Q: What does HSE06 give for Ir at an interstitial site (Ir_i) in diamond cubic Si in #227 (charge 0, spin 1/2, about Cs symmetry, nucleus: Si with 1 Ir at 2.33 Å and 4 Si at 2.33 to 2.60 Å, with the most spin)?
A: The spin density integrated over the atom's Voronoi cell is 0.203 electrons, the spin-up minus spin-down s occupation in the atom's PAW sphere is 0.004 electrons and the Np↑ − Np↓ in the atom's PAW sphere is 0.074 electrons.